## PbS, slab cut parallel to the (001) plane, about 15 Å thick
HSE06 results
theoretical direct band gap: 1.114 eV

## β-MgCl2 (P-3m1), sheet, 2 layers
PBE results
theoretical direct band gap: 5.970 eV
experiment: bulk MgCl2 (R-3m): band gap = 9.2 eV

## ZrO2 (P42/nmc), (100) surface, 9.0 Å film
HSE06@PBE results
theoretical direct band gap: 4.931 eV
experiment: ZrO2 (tetragonal, P42/nmc): smallest direct gap = 5.87 eV (film, nanostructure, 5 nm layers in Al2O3 nanolaminate, Al2O3 absorption subtracted, optical transmission and reflection)

## Li2SnN2(10-11) surface (P-3m1, no. 164), 7.6 Å film
PBEsol results
theoretical direct band gap: 1.399 eV

## CO2(0001) surface (P3221, no. 154), 7.7 Å film
HSE06@PBE results
theoretical direct band gap: 7.753 eV

## zinc-blende GaN (F-43m)
r2SCAN results
theoretical direct band gap: 1.936 eV
experiment: band gap = 3.28 eV (zinc blende, direct)

## HfSiO4 (F-43m)
PBE0@PBE results
theoretical direct band gap: 7.163 eV

## Sn4PbS3Te2 (R3m, no. 160)
PBEsol results
remark: doubtful: the gap is so narrow that the bands may be crossed or inverted
theoretical direct band gap: 0.170 eV